Fe5Pt4 (space group I4/mmm)
functional: r²SCAN
G-modulus: 64 GPa
modulus of elasticity in tension: 175 GPa

Cd3Bi4Sb2 (space group P-1), (010) surface
functional: r2SCAN+rVV10
surface energy per unit area: 0.46 J/m^2

Ag$_3$BiSe$_4$ (space group I$\bar{4}$2m, No. 121), (102) facet
functional: r2SCAN+rVV10
surface energy per unit area: 0.37 J/m^2

W4Co2C (space group Fd-3m)
functional: r²SCAN
maximum local magnetic moment: 0.97 μB
μ_0M_s: 0.24 T
absolute value of the spin polarization at E$_F$: 35 %
E(lowest non-FM order) − E(FM): 11 meV per magnetic atom